r2SCAN+U run on CoNa2O3 in Fddd finished: D_calc = 4.27 g/cm3, decomposition energy ΔEd (compound minus competing phases) = 51 meV per atom
r2SCAN run on Re3PS3 in P-1 finished: net magnetization = 0.0 μ_B/atom
PBE run on Lu2BaF8 in I-42m finished: theoretical Eg (direct) = 5.28 eV
r2SCAN+U+rVV10 run on CoI2 in Pnnm finished: largest local moment = 2.60 Bohr magnetons, magnetisation μ0M = 0.00 T, min(E_non-FM) − EFM = -41 meV per magnetic atom